First-principles data

Within BLYP+D3, a (010)-oriented surface of LiLa<sub>2</sub>O<sub>3</sub>H in Immm (5.6 Å thick film) is found to have an ionization energy of 3.22 eV.
Within r2SCAN, the (010) surface of AgCuO2 in P21/c (6.5 Å film) is found to have an ionization energy of 5.29 eV.
The (100) surface of InGa2AsSb2 in Imm2 (8.6 Å film) was studied in r2SCAN, where its ionization energy equals 4.97 eV.
An ultrathin sheet of ReSeTe was studied in HSE12s+SOC, where its ionization energy equals 5.25 eV.
Within BEEF-vdW, a (11-20)-oriented surface of Hg<sub>2</sub>Zn<sub>3</sub>Se<sub>2</sub>Te<sub>3</sub> in R3m (8.6 Å thick film) is found to have an ionization energy of 5.53 eV.
The (11-20) surface of CsSrSbBr6 in P312 (3.8 Å film) was studied in r2SCAN (remark: doubtful: the cells may differ in a second way, such as a distortion that only some of them made, so their differences needn't come from the stated change), where its ionization energy equals 6.56 eV.
A (010)-oriented surface of Pb<sub>3</sub>CdSSe<sub>3</sub> in Cm (8.4 Å thick film) was studied in HSE06, where its ionization energy equals 5.17 eV.
A (010)-oriented surface of Ge<sub>5</sub>Si in P2<sub>1</sub>/m (film thickness: 8.0 Å, termination: H) was studied in r2SCAN, where its ionization energy equals 4.59 eV.
Within PBEsol+D3, the (100) surface of BeZn2Te3 in Imm2 (8.4 Å film) is found to have an ionization energy of 5.29 eV.
The (100) surface of GeO2 in Pnma (9.7 Å film) was studied in LDA, where its ionization energy equals 7.24 eV.
A (11-20)-oriented surface of barium hexafluoronickelate(IV) in R-3m (7.3 Å thick film) was studied in r2SCAN+rVV10, where its ionization energy equals 9.06 eV.
Within PBEsol, the (11-20) surface of BeCd3S2Te2 in R3m (6.3 Å film) is found to have an ionization energy of 5.64 eV.